intermetallic Fe4PtPd3 (No. 65) | BEEF-vdW | density of electronic states g(E) within roughly 0.4 eV on either side of the Fermi level: 0.770 states/eV per atom | spin polarisation of the electronic states near the Fermi level: -61.72 % | largest atomic spin magnetic moment: 2.959 μB
La4GePTe2 (No. 10), sulfur dopant on a phosphorus site (S_P), sublattice concentration 1/4 | r2SCAN+SOC | density of electronic states g(E) within roughly 0.4 eV on either side of the Fermi level: 0.356 states/eV per atom